Crystal & Space group & Functional & Result \\
\hline
BaHfZn$_4$ & P6/mmm & DFT-r2SCAN & product of resistivity and electron mean free path along the least favourable axis 47.5 ×10⁻¹⁶ Ω m² \\
IrCu$_2$Zn$_6$ & P$\bar{3}$m1 & DFT-r2SCAN & product of resistivity and electron mean free path along the least favourable axis 12.0 ×10⁻¹⁶ Ω m² \\
YZr$_4$Ir$_5$ & P4/mmm & DFT-r2SCAN & product of resistivity and electron mean free path along the least favourable axis 39.0 ×10⁻¹⁶ Ω m² \\
MnAu$_6$Al$_2$ & C2/m & DFT-r2SCAN & product of resistivity and electron mean free path along the least favourable axis 43.1 ×10⁻¹⁶ Ω m² \\
HfTi$_4$Al & Cmmm & DFT-r2SCAN & product of resistivity and electron mean free path along the least favourable axis 16.0 ×10⁻¹⁶ Ω m² \\
YScGe$_2$ & Pmc2$_1$ & DFT-r2SCAN & product of resistivity and electron mean free path along the least favourable axis 52.5 ×10⁻¹⁶ Ω m² \\
Mg$_2$Ag$_4$Ga$_5$ & Immm & DFT-r2SCAN & product of resistivity and electron mean free path along the least favourable axis 16.2 ×10⁻¹⁶ Ω m² \\
NiAuZn & Cm & DFT-r2SCAN & product of resistivity and electron mean free path along the least favourable axis 21.3 ×10⁻¹⁶ Ω m² \\
U2PtSi2 & C2/m & DFT-r2SCAN & product of resistivity and electron mean free path along the least favourable axis 42.2 ×10⁻¹⁶ Ω m² \\
Ti$_2$MnSi$_2$ & Immm & DFT-r2SCAN & product of resistivity and electron mean free path along the least favourable axis 50.9 ×10⁻¹⁶ Ω m² \\
NbWMo$_3$ & C2/m & DFT-r2SCAN & product of resistivity and electron mean free path along the least favourable axis 9.65 ×10⁻¹⁶ Ω m² \\
CuAuO$_2$ & I4$_1$22 & DFT-r2SCAN & product of resistivity and electron mean free path along the least favourable axis 29.5 ×10⁻¹⁶ Ω m²; charge-current spin polarization P$_j$ -70 % \\
Ti$_2$CrMn$_5$B$_2$ & P4/mbm & DFT-r2SCAN & product of resistivity and electron mean free path along the least favourable axis 40.7 ×10⁻¹⁶ Ω m²; charge-current spin polarization P$_j$ 23 % \\
Zr$_2$TiPtN & P4/mmm & DFT-r2SCAN & product of resistivity and electron mean free path along the least favourable axis 15.1 ×10⁻¹⁶ Ω m²; charge-current spin polarization P$_j$ -21 % \\
Ca$_2$Mn$_2$Si$_2$C & I4/mmm & r²SCAN+rVV10 & product of resistivity and electron mean free path along the least favourable axis 48.7 ×10⁻¹⁶ Ω m² \\
La$_6$Cu$_2$Au & Immm & DFT-r2SCAN & product of resistivity and electron mean free path along the least favourable axis 36.2 ×10⁻¹⁶ Ω m² \\
Mg$_4$AgAu$_5$ & P4/mmm & DFT-r2SCAN & product of resistivity and electron mean free path along the least favourable axis 11.6 ×10⁻¹⁶ Ω m² \\
GdPdCd & P$\bar{6}$2m & DFT-r2SCAN & product of resistivity and electron mean free path along the least favourable axis 23.9 ×10⁻¹⁶ Ω m²; charge-current spin polarization P$_j$ 8 % \\
Mg$_3$Zn$_2$Ga & P4/mmm & DFT-r2SCAN & product of resistivity and electron mean free path along the least favourable axis 8.92 ×10⁻¹⁶ Ω m² \\
YRuRhP$_2$ & I$\bar{4}$m2 & DFT-r2SCAN & product of resistivity and electron mean free path along the least favourable axis 18.8 ×10⁻¹⁶ Ω m² \\
La$_2$ZnIn$_2$ & C2/m & DFT-r2SCAN & product of resistivity and electron mean free path along the least favourable axis 42.4 ×10⁻¹⁶ Ω m²; charge-current spin polarization P$_j$ 7 % \\
Y$_2$Co$_{15}$Ni$_2$ & R$\bar{3}$m & DFT-r2SCAN & product of resistivity and electron mean free path along the least favourable axis 16.6 ×10⁻¹⁶ Ω m²; charge-current spin polarization P$_j$ 77 % \\
VMo2B2 & P4/mbm & DFT-r2SCAN & product of resistivity and electron mean free path along the least favourable axis 16.5 ×10⁻¹⁶ Ω m² \\
Y$_4$IrAg$_3$ & R$\bar{3}$m & DFT-r2SCAN & product of resistivity and electron mean free path along the least favourable axis 14.6 ×10⁻¹⁶ Ω m² \\